Computed values

crystal & symmetry & system & method & computed E$_{g}$ [eV] \\
\hline
ZnBeO$_{2}$ & Pna2$_{1}$ & - & DFT-HSE06 & 4.78 \\
MgZn$_{26}$O$_{27}$ & F-43m & - & DFT-HSE06 & 2.47 \\
Cu$_{2}$ZnSiSe$_{2}$S$_{2}$ & C2 & - & r²SCAN+rVV10 & 1.26 \\
body-centered cubic silver(I) phosphate & - & start: HSE06 & GW (G₀W₀@HSE06) & 2.73 \\
CdAlSbTe & R3m & - & DD-r²SCANH with spin-orbit coupling & 1.75 \\
SrMo$_{2}$O$_{4}$ & I4$_{1}$/amd & - & r²SCAN+U & 2.69 \\
Hg7Cd8PtSe8S8 & P1 & - & DFT-HSE06 & 0.60 \\
Cs2HgF & C2/m & - & DFT-HSE06 & 0.00 \\